Fe4Co3Pt (Cmmm, orthorhombic) by MACE-MPA-0 (machine-learned potential) -> softest optical mode frequency at q = 0 (negative if unstable) 100.0 1/cm
lanthanum yttrium oxide (R-3c, rhombohedral) by DFT-PBEsol -> softest optical mode frequency at q = 0 (negative if unstable) -131.9 1/cm, mean clamped-ion dielectric constant 4.651, zero-frequency electronic refractive index (directional average) 2.157, birefringence Δn (n_e − n_o) -0.141
FeCr3C4 (Pmmm, orthorhombic) by PET-OMat-S (machine-learned potential) -> softest optical mode frequency at q = 0 (negative if unstable) 109.0 1/cm
Mg2Hg4Se3Te3 (P3m1, trigonal) by MACE-MPA-0+D3(BJ) (machine-learned potential) -> softest optical mode frequency at q = 0 (negative if unstable) 15.55 1/cm